We ran PBEsol on the (001) face of sodium tetrathioarsenate (I-43m) (7.0 Å thick film) and found that its surface formation energy is 0.3 J/m².
When the (11-20) face of CGeSiSn (P3m1) (7.4 Å thick film) is calculated with PBE+D3 (remark: doubtful: it includes the strain energy of another functional's geometry), the surface formation energy is 1.0 J/m².